cleavage of the Si–O bond in the cluster model Si(NH2)3–OSiH3 of silicon oxynitride by HF2⁻ and NH4⁺ in water, 3 additional explicit water molecules, 1 M preassociated etchant, associative pathway
functional: PBE0-D3(BJ)/SMD//B3LYP-D4
remark: this method missed its lab check
Gibbs energy of the third intermediate relative to the separated reactants (adduct, 25 °C): -39.8 kJ/mol
Gibbs energy of the fourth transition state relative to the separated reactants (Si-O breaks and H transfer, 25 °C): 15.2 kJ/mol
Gibbs energy of the product complex relative to the separated reactants (25 °C): -30.4 kJ/mol

CH3OH on Ru(10-15) with 5.9 preadsorbed C2H5 per nm², in-plane cell area 1.35 nm²
functional: RPBE//rev-vdW-DF2
remark: the same calculation in rev-vdW-DF2 missed its lab check on clean surfaces; the layer has a lower arrangement that the search missed; the search may have missed a lower arrangement of the layer
adsorption energy (negative if bound): 0.68 eV
change in adsorption energy from the clean surface (positive if weaker): 1.09 eV

TiBr/C54-TiSi2(131) (Si/Ti-terminated, axis convention a < b < c)
functional: rev-vdW-DF2
remark: this method missed its lab check
formation energy (against Ti(s), HBr(g) and H2(g)): -2.45 eV

HfH2I2 + SiH4 → HfH3I + SiH3I (gas-phase ligand exchange)
functional: ωB97M-V//ωB97X-D3(BJ)
remark: not checked against measurements
reaction enthalpy at 298 K: 122.8 kJ/mol
Gibbs energy of reaction at 100 °C and 1 bar: 117.3 kJ/mol
Gibbs energy of reaction at 200 °C and 1 bar: 115.3 kJ/mol
Gibbs energy of reaction at 300 °C and 1 bar: 113.2 kJ/mol
Gibbs energy of reaction at 400 °C and 1 bar: 110.9 kJ/mol

SiMe3(NMe2) adsorbed on bare rutile GeO2(110), molecular adsorption, coverage 0.93 nm⁻²
functional: HSE06-D3//r²SCAN+rVV10
remark: not checked against measurements; depends on the slab's thickness; at best metastable, as a reacted form is lower in r2SCAN+rVV10
adsorption energy (negative if bound): -1.26 eV

Al2O3-covered 4H-SiC(0001), Al atom (bonded to 1 H at 1.52 Å and 3 O at 1.74 to 1.80 Å; bonded to the added H; 2.4 Å into the amorphous Al2O3 from the interface at the Si face (0001) of 4H-SiC) at interstitial H (charge -1; 2.9 Å into the amorphous Al2O3 from the interface at the Si face (0001) of 4H-SiC) in a stack
functional: HSE06
remark: one small model of the interface; includes a wider rearrangement of the stack
intrinsic-atomic-orbital (IAO) charge of Al (ground state): 1.23 e

amorphous oxide with a metal composition of In:Ga:Zn = 5:1:6, Ga atom (bonded to 5 O; to 4 O without the defect; 3.46 Å from the defect) at an O vacancy holding one H (charge -1; as H on metal; the missing O was bonded to 4 Zn; nearest metals Zn at 1.8 Å, Zn at 1.9 Å, Zn at 2.1 Å, Zn at 2.1 Å and Ga at 3.5 Å)
functional: HSE06 on r²SCAN geometries
remark: such values missed their lab check; a learned potential made the glass; it may ionize in a larger cell; metals trap two of the electrons, and in HSE06 such forms are almost never as stable as charge +1
quadrupole coupling C_Q of ⁷¹Ga: -11.8 MHz

quartz (silica) [P3221], Zr–Zr complex (ZrSi–ZrSi), total magnetization (μB): 0 for q = 0, 1 for q = -1, metastable minimum for q = -1
functional: HSE06
remark: the same atoms are lower as another defect; the pair isn't bound at some charges; one vibration describes it poorly; such values missed their lab check
Huang Rhys factor (charge 0, from the geometry of charge -1): 73
effective phonon energy (charge 0, along the 0/-1 configuration coordinate): 15 meV
effective phonon energy (charge -1, along the 0/-1 configuration coordinate): 18 meV
emission width at 0 K (hole capture at charge -1): 0.55 eV

clean, unpassivated diamond(100) (2 × 1) with non-buckled dimers, etch step XeF2(g) → F (on 1 C) + XeF (on 1 C) (XeF2 breaking its Xe-F bond), simulation cell of 1.01 nm²
functional: rev-vdW-DF2//r²SCAN+rVV10
remark: not checked against measurements; its electronic state is in doubt; r2SCAN+rVV10's magnetism here may be an artefact
adsorption energy before reaction (negative if bound): -0.32 eV
reaction energy (from the separated reactants to the product): -2.23 eV

2H-aluminum nitride, Ti–Zr complex (TiAl–ZrAl), charge +1, spin 1/2, about Cs symmetry, nucleus: Al with 4 N at 1.87 to 1.90 Å, 2.96 Å from the atom with the most spin, mean of 2 alike
functional: PBEsol on HSE06 geometries
remark: the isotropic part lacks core polarization
isotropic ²⁷Al hyperfine coupling a: 3.49 MHz
axial ²⁷Al hyperfine coupling b (A∥ = a + 2b): 0.50 MHz

the reaction Ir(CH2CHCHCH2)(Cp)* → Ir(cyclo[CCHCHCHCH])(CH2CHCHCH2)* + H* on Ir(100)
functional: rev-vdW-DF2
remark: this method puts whole depositions too far uphill; an adsorbate's ring lies on the surface, and has nearly left its metal
reaction energy (each species adsorbed separately): -4.25 eV

Nd-doped anatase TiO2 with 2 Nd substituting for Ti and 1 oxygen vacancy per 16 formula units, lowest-energy config. found, stress σ = 0, s.g. P1
functional: r²SCAN+rVV10
remark: not checked against measurements; the anatase cell is partly reconstructed; functionals give different space groups; 4f levels left out
share of O in the conduction band edge: 0.05

a Si vacancy near the interface of nitrided SiO2 on Si0.75Ge0.25(110) strained to Si, 2.7 Å into the Si0.75Ge0.25 from interface 1, at a site bonded to 2 Ge + 2 Si
functional: HSE06
remark: one site in one model; a nearby site is lower; a lower state of another sort isn't counted; the defect moves or rebonds away from this site; includes a wider rearrangement of the stack; its rebonding leaves an atom further out short of a bond; not converged with the cell's size; this method missed its lab check
effective correlation energy U (charge +1): 0.37 eV
effective correlation energy U (charge 0): 0.59 eV

*Al(CH3)2Cl → *Al(CH3)Cl + *CH3 on Al3Sc(111) (Al/Sc-terminated, Sc precoverage 10.3 nm⁻²), in-plane cell area 1.16 nm²
functional: r²SCAN+rVV10//rev-vdW-DF2
remark: the same calculation in rev-vdW-DF2 missed its lab check on clean surfaces' barriers; the barrier may be too high, as the path starts above the reactants' lowest state; may include the slab's own magnetism
energy of the transition state relative to the gas-phase reactant: -2.49 eV

Ge(100)-(2×1) surface with one SH and one H per dimer (all SH on the same side of the dimer row), etch step (*Ge)2(*GeH)Ge(SH) + HF(g) → (*Ge)2(*GeH)GeF + H2S(g) (HF replacing SH), reacting Ge with initial Ge–S 2.27 Å and Ge–Ge 2.45, 2.46, 2.51 Å, 2.27 Å bond cleaved, 1.28 nm² supercell
functional: transition-state theory on RPBE//r²SCAN+rVV10
remark: r2SCAN+rVV10 missed its lab check on barriers
log10 of the rate of crossing the barrier in s⁻¹ (from the gas at 1 Torr, per free site, 25 °C): -14.0
log10 of the rate of crossing the barrier in s⁻¹ (from the gas at 1 Torr, per free site, 250 °C): -6.8
log10 of the rate of crossing the barrier in s⁻¹ (from the gas at 1 Torr, per free site, 600 °C): -2.8
log10 of the rate constant of crossing the barrier in s⁻¹ (from the adsorbed state, 25 °C): -6.5

the reaction Mo(CH2CHCH2)4* → Mo(CH2CHCH2)3(CH2CHCH)* + H* on Mo(110) precovered with 9.1 NH per nm², 1.75 nm² cell
functional: rev-vdW-DF2
remark: this method missed its lab check on clean surfaces' barriers; the layer has a lower arrangement that the search missed; the layer rearranges into a higher form than its reference, and a lower one may exist; a lower path may have been missed; any barrier to entering the layer is left out
energy of the transition state relative to the gas-phase reactant: -0.50 eV

4H-SiC substrate with its polar faces covered by nitrided SiO2, C atom (bonded to 4 Si at 1.86 to 2.00 Å; 2.8 Å from the defect's centre; 1.3 Å into the 4H-SiC from the interface at the Si face (0001) of 4H-SiC) at interstitial H (charge -1; 1.5 Å into the amorphous SiO2 from the interface at the Si face (0001) of 4H-SiC) in a stack
functional: HSE06 ΔSCF
remark: atoms' shifts narrowly missed their lab check; one small model of the interface; includes a wider rearrangement of the stack; atoms move off their sites
core-level C 1s binding-energy shift (relative to the mean line inside the 4H-SiC without the defect): -0.83 eV

alpha-alumina, Y–Zn complex (YAl–ZnAl), charge +2, spin 3/2, about C1 symmetry, nucleus: O with 2 Al at 1.89 to 1.90 Å, 1 Zn at 2.05 Å and 1 Y at 2.12 Å, 2.61 Å from the atom with the most spin
functional: HSE06
remark: the ground state is unsure
principal ¹⁷O hyperfine value (smallest in size): -5.84 MHz
principal ¹⁷O hyperfine value (middle in size): -8.74 MHz
principal ¹⁷O hyperfine value (largest in size): -40.4 MHz
core-polarization part of the isotropic ¹⁷O hyperfine coupling: 10.3 MHz

amorphous In-Ga-Zn oxide (In:Ga:Zn = 1:3:6), O atom (bonded to 4 Zn; 3.12 Å from the defect) at two interstitial H from a split H2 (charge 0; as one H on metal and a hydroxyl; the metals nearest to either H are Zn at 1.7 Å, Zn at 1.8 Å, Ga at 2.3 Å, Zn at 2.5 Å and In at 2.7 Å)
functional: r2SCAN
remark: not checked against measurements; a learned potential made the glass; with the core hole its sign may differ
initial-state O 1s binding-energy shift (relative to its element's mean in the defect-free film): -0.26 eV
initial-state O 1s binding-energy shift (relative to the same atom without the defect): 0.19 eV

monoclinic HfO2 [P21/c], C on O's site next to La on Hf's site, on the O site with 4 Hf neighbours at a mean 2.20 Å, net spin 1 μB at charge -2 and 0 μB at charge -3, in a metastable form at charge -3
functional: r2SCAN
remark: the pair isn't bound at some charges; this method missed its lab check
transition level above valence band (-2/-3): 3.21 eV
transition level below conduction band (-2/-3): 1.38 eV

bare Co(0001) slab, surface Co atom (bonded to 9 Co, and to Si of the adsorbate; level with the adsorbate-free surface's top heavy atom; one of 3 alike) beside the adsorbed product of the step SiHMe3 → SiMe3* + H*, adsorption density 1.19 nm⁻²
functional: PBEsol ΔSCF on r²SCAN+rVV10 geometries
remark: its lab check passed, but had no case like this; its calibration, in a metal, may not carry over; the product may have lower forms; about the mean of a spin-split line
core-level Co 2p3/2 binding energy (from the Fermi level, calibrated to one measured line): 778.22 eV

RuSi (ruthenium monosilicide) [Pm-3m], under [210] uniaxial tensile stress
functional: r2SCAN
transverse strain (along [001], at 1% tensile strain): -0.1 %
transverse strain (along [001], at 2.5% tensile strain): -0.3 %
transverse strain (along [001], at 5% tensile strain): -0.5 %

amorphous InZnO_x (In/Zn = 5/1), O atom (bonded to 3 In and 1 Zn; 3.35 Å from the defect) at an O vacancy (charge +2; the missing O was bonded to 4 In; nearest metals In at 2.1 Å, In at 2.4 Å, In at 2.6 Å, In at 3.1 Å and In at 3.1 Å)
functional: r2SCAN
remark: not checked against measurements; a learned potential made the glass; without the cell's charged background, about 0.2 eV higher per unit of positive charge; with the core hole its sign may differ
initial-state O 1s binding-energy shift (relative to its element's mean in the defect-free film): 0.11 eV
initial-state O 1s binding-energy shift (relative to the same atom without the defect): 0.02 eV

As-substituted 2H-MoTe2 (P63/mmc, 1.56% of Te replaced, N_As = 4.1×10²⁰ cm⁻³), layered bulk, periodic dopants (q = 0), undoped r2SCAN+rVV10 cell, w/o SOC
functional: TASK on r²SCAN+rVV10 geometries
remark: the same calculation in HSE06 missed its lab check
rise of the absorption edge (undoped host with as many holes in rigid bands): 0.083 eV
optical effective mass (undoped host with as many holes in rigid bands): 1.10 m_e
unscreened plasma energy (undoped host with as many holes in rigid bands): 0.712 eV

Al(CH3CH(CH2)CH3)2Cp adsorbed on Al/Ru-terminated RuAl(110)
functional: RPBE//rev-vdW-DF2
remark: the same calculation in rev-vdW-DF2 missed its lab check; an adsorbate's ring lies on the surface, and has nearly left its metal
formation energy (against Al(CH3CH(CH2)CH3)2Cp(g)): -0.63 eV
formation energy (against Al(s), CH4(g) and H2(g)): 12.22 eV

short-circuited capacitor of tetragonal P4mm PbZr0.5Ti0.5O3(001) with Rh-terminated RhAl(001) electrodes, 16 cation planes thick, ending in (Zr,Ti)O2 below and PbO above, ordered alloy, CsCl-type RhAl strained to fit the film, abrupt single-domain model, at the bottom electrode
functional: RPBE on r²SCAN+rVV10 geometries
remark: the same calculation in r2SCAN+rVV10 missed its lab check; the electrode is strained by up to 5.2%; a band edge is near the Fermi level in r2SCAN+rVV10, so carriers may spill into the film; includes any change in the interface's bonding
change in the electron barrier on polarization switching (pointing away from the electrode minus toward it): 1.44 eV

reaction Co(iPr-amd)2* → Co(CH3CH(CH2)NC(CH3)NCH(CH3)CH3)(iPr-amd)* + H* on Co/Si-terminated CoSi(100) precovered with 10.2 H per nm², 1.56 nm² cell, iPr-amd: N,N'-diisopropylacetamidinate
functional: RPBE//rev-vdW-DF2
remark: may be bound too weakly, as this method favours another spin
energy of the transition state relative to the gas-phase reactant: 3.01 eV

bare Pd(111) slab, N atom (in C6H14NSi; bonded to 2 C and Si) of reacted SiH3(NiPr2) (split into C6H14NSi (on Pd) and 3 × H (on Pd)), adsorption density 0.95 nm⁻²
functional: r²SCAN ΔSCF on r²SCAN+rVV10 geometries
remark: its lab check passed, but had no case like this; other products may be lower
core-level N 1s binding energy (from the Fermi level, calibrated to one measured line): 397.96 eV

amorphous GaZnO_x (Ga/Zn = 2/1), O atom (neighbours Ga at 1.87 Å (which has 4 O), Ga at 1.93 Å (3 O), Zn at 2.09 Å (5 O), Zn at 2.16 Å (4 O); 2.83 Å from the defect) at an O vacancy (charge +1; the missing O was bonded to 2 Ga and 1 Zn; nearest metals Ga at 1.9 Å, Zn at 2.2 Å, Ga at 2.7 Å, Ga at 3.1 Å and Ga at 3.3 Å)
functional: HSE06 on r²SCAN geometries
remark: a learned potential made the glass; this form is never the stable one in HSE06
net s spin on the atom (in its PAW sphere): 0.008 electrons
net p spin on the atom (in its PAW sphere): 0.047 electrons

bare InAs(110), band of the In-Cl stretch of Cl bonded to In (one mode per cell) at the reacting site after the step MoO2Cl2 → MoO2Cl* + Cl*, in-plane cell area of 1.6 nm²
functional: PBEsol
remark: not checked against measurements; the product may have lower forms; rough, from few k-points
infrared intensity (per cell, summed over both in-plane directions): 71 km/mol

bare (0001) face of beta-Si3N4, C atom (in C8H12Pt; bonded to H and 2 C, and to Si of the surface) of reacted Pt(MeCp)Me3 (split into C9H15Pt (on N and Si) and H (on N)), adsorption density 0.67 nm⁻²
functional: PBEsol ΔSCF on r²SCAN+rVV10 geometries
remark: not checked against measurements; the surface is metastable, as it has a lower form; other products may be lower
core-level C 1s binding-energy shift (relative to C bonded to H, 2 C and Pt in gaseous Pt(MeCp)Me3, a mean over 2 such atoms): -0.35 eV

polar Pca2₁ phase of HfO2 with 6.25 cat.% Si and 6.25 cat.% Sn, zero stress, one Hf28Si2Sn2O64 special quasirandom structure (SQS)
functional: PBEsol
remark: the polar phase is strongly distorted
mean static permittivity (at fixed strain): 25.3
static permittivity along the long axis a (at fixed strain): 18.3
static permittivity along b (at fixed strain): 28.1
static permittivity along the polar axis c (at fixed strain): 29.6